Computed values

Q: What does SevenNet-l3i5 (machine-learned potential) give for MnNb$_2$Rh$_3$ [P4/mmm, No. 123] (remark: not the ground state; doubtful: it relaxed to a cell whose proportions differ from the given one's by over 8%)?
A: The volume is 15.4 Å³/atom.